clean GaP(110), etch step (*P)2(*PBr)GaBr → the surface without it + GaBr(g) (GaBr leaving; once the site has reacted with 1 Br2), 1.25 nm² cell | r2SCAN+rVV10 | ZPE correction to the reaction energy with products fully separated: -0.06 eV
amorphous Ta3N5, reaction Ta-N + NH3 → Ta-NH2 + H-N of one molecule with one Ta-N bond, at one 2.08 Å bond picked as typical, with the attacked Ta bonded to 6 N, and the leaving N to 4 Ta at angles of 99°, 103° and 110° to the bond | r2SCAN+rVV10 (remark: a learned potential made the glass; other bonds change too; the molecule splits at another bond first; the attacked bond doesn't fully break; the search may have missed a lower form) | change in zero-point energy on reaction (from the free molecule and the empty glass): 0.10 eV
Si<sub>0.5</sub>Ge<sub>0.5</sub>(100)(2×1) with two Cl per dimer (one on each atom), etch step (*Si)SiCl3 + HCl(g) → *SiH + SiCl4(g) (HCl breaking the last Si-Si back bond; once the site has reacted with 2 HCl), at the Si that starts bonded to Cl at 2.04, Cl at 2.04, Cl at 2.04 and Si at 2.38 Å, whose 2.38 Å bond breaks, 1.22 nm² cell | r2SCAN+rVV10 (remark: includes the strain of a crowded layer; may include the relief of strain in an etched pit; one random arrangement of the alloy) | ΔE<sub>ZPE</sub> (separated reactants → separated products): 0.04 eV
amorphous GeS2, reaction S-S + CH3OH → S-OCH3 + H-S of one molecule with one S-S bond, at one 2.06 Å bond picked for a low transition state, with the attacked S bonded to 1 S and 1 Ge, and the leaving S to 1 S and 1 Ge at an angle of 100° to the bond | r2SCAN+rVV10 (remark: a learned potential made the glass; other bonds change too) | change in zero-point energy on reaction (from the free molecule and the empty glass): -0.01 eV
β-Si<sub>3</sub>N<sub>4</sub>(0001) surface with 6.0 NH<sub>2</sub> groups and 6.0 NH groups per nm², etch step (*N)2(*NH)Si(CF3) + HF(g) + H2O(g) → (*N)2SiF(CF3) + *NH2 + H2O(g) (HF breaking the Si-N back bond (to *NH), with H2O as the proton's relay), 1.50 nm² cell | r2SCAN+rVV10 (remark: the path runs on past a lower adduct) | ΔE<sub>ZPE</sub> (separated reactants → separated products): 0.11 eV
wurtzite ZnO(0001) with a bridging hydroxyl coverage of 5.6 OH/nm², reaction OH* + H2S → SH* + H2O (surface group's replacement), 1.08 nm² cell | r2SCAN+rVV10 (remark: other bonds change too; the polar slab has an unscreened field; the product isn't quite the equation's) | ZPE(separated products) − ZPE(separated reactants): 0.16 eV
a-Si<sub>2</sub>N<sub>2</sub>O, reaction Si-N + HCl → Si-Cl + H-N of one molecule with one Si-N bond, at one 1.7 Å bond picked as typical, with the attacked Si bonded to 4 N, and the leaving N to 3 Si at angles of 111° and 116° to the bond | r2SCAN+rVV10 (remark: a learned potential made the glass; the molecule splits at another bond first; the attacked bond doesn't fully break) | change in zero-point energy on reaction (from the free molecule and the empty glass): 0.18 eV
(110) surface of tungsten carrying 0.9 Br per nm² on the terrace, etch step *WBr4 + *Br → WBr5(g) (the W is an adatom, and takes Br from the terrace), 1.13 nm² cell | r2SCAN+rVV10 (remark: the open-shell product is less sure) | ZPE correction to the reaction energy with products fully separated: -0.02 eV
clean (111) surface of Pd, reaction SiH4 → SiH3* + H* (dissociative adsorption), 1.05 nm² cell | r2SCAN+rVV10 (remark: r2SCAN+rVV10's magnetism here may be an artefact) | difference in zero-point energy between the product and the separated reactants (product minus reactants): -0.08 eV
(100) surface of HfF<sub>4</sub>, ligand transfer F* + Al(CH3)3 → CH3* + AlF(CH3)2, which hands CH3 to a top Hf atom (originally bonded to 6 F; already with 2 CH3 in place of as many F), 1.52 nm² cell | r2SCAN+rVV10 (remark: the ligand ends on another atom; the product has a lower form) | ZPVE correction to ΔE<sub>rxn</sub> (separated products relative to separated reactants): 0.03 eV
a-In<sub>2</sub>O<sub>3</sub>, reaction In-O + CH3OH → In-OCH3 + H-O of one molecule with one In-O bond, at one 2.12 Å bond picked for a low product, with the attacked In bonded to 6 O, and the leaving O to 4 In at angles of 94°, 94° and 115° to the bond | r2SCAN+rVV10 (remark: a learned potential made the glass; other bonds change too; the molecule splits at another bond first; the attacked bond doesn't fully break) | change in zero-point energy on reaction (from the free molecule and the empty glass): 0.09 eV
fluorinated β-Ga2O3(010), with 11.6 F per nm², ligand transfer F* + TiCl4 → Cl* + TiFCl3, which hands Cl to a top Ga atom (originally bonded to 3 F and 2 O; already with 2 Cl in place of as many F), 1.37 nm² cell | r2SCAN+rVV10 (remark: the ligand ends on another atom; the surface is metastable, as it has a lower form) | ZPVE correction to ΔE<sub>rxn</sub> (separated products relative to separated reactants): 0.00 eV
threefold-coordinated (sp²) amorphous BN, reaction B-N + HCl → B-Cl + H-N of one molecule with one B-N bond, at one 1.51 Å bond picked for a low product, with the attacked B bonded to 3 N, and the leaving N to 3 B at angles of 105° and 135° to the bond | r2SCAN+rVV10 (remark: the glass is a bond-switching model; the molecule splits at another bond first) | change in zero-point energy on reaction (from the free molecule and the empty glass): 0.20 eV
fluorinated monoclinic ZrO2(001), with 7.5 bridging F per nm², etch step *ZrF2 + HCl(g) → *ZrF2-Cl + H (on 1 O) (HCl splitting its H-Cl bond), 1.07 nm² cell | r2SCAN+rVV10 | ΔE<sub>ZPE</sub> for forming the product from the separated reactants: 0.14 eV
unmodified α-Al<sub>2</sub>O<sub>3</sub>(0001) surface, ligand transfer O* + COCl2 → O-COCl* + Cl*, which hands Cl to a top Al atom (originally bonded to 3 O), 1.37 nm² cell | r2SCAN+rVV10 (remark: includes a rearrangement of the surface) | reaction ZPE change, ΔZPE_rxn (product minus separated reactants): 0.04 eV
RuAl(110) with 1.0 F per nm² on its terrace, etch step *RuF + *F → RuF2(g) (the Ru is an adatom, and takes F from the terrace), 1.00 nm² cell | r2SCAN+rVV10 (remark: r2SCAN+rVV10's magnetism here may be an artefact; the open-shell product is less sure) | ZPE correction to the reaction energy with products fully separated: -0.04 eV
amorphous SnO2, reaction Sn-O + HCl → Sn-Cl + H-O of one molecule with one Sn-O bond, at one 2.05 Å bond picked for a low transition state, with the attacked Sn bonded to 5 O, and the leaving O to 3 Sn at angles of 106° and 126° to the bond | r2SCAN+rVV10 (remark: a learned potential made the glass; other bonds change too; the molecule falls apart with no barrier; the attacked bond doesn't fully break) | change in zero-point energy on reaction (from the free molecule and the empty glass): 0.17 eV
a-La<sub>2</sub>Si<sub>2</sub>O<sub>7</sub>, reaction Si-O + HCl → Si-Cl + H-O of one molecule with one Si-O bond, at one 1.63 Å bond picked for a low product, with the attacked Si bonded to 4 O, and the leaving O to 1 Si and 3 La at angles of 86°, 89° and 155° to the bond | r2SCAN+rVV10 (remark: a learned potential made the glass; other bonds change too; the molecule falls apart with no barrier; includes a lasting rearrangement of the glass) | change in zero-point energy on reaction (from the free molecule and the empty glass): 0.12 eV
Ge(100)-(2×1), with one H on each dimer atom, etch step (*Ge)2GeCl2 → the surface without it + GeCl2(g) (GeCl2 leaving; once the site has reacted with 1 HCl), 1.28 nm² cell | r2SCAN+rVV10 | zero-point energy change of reaction, to the separated products: -0.07 eV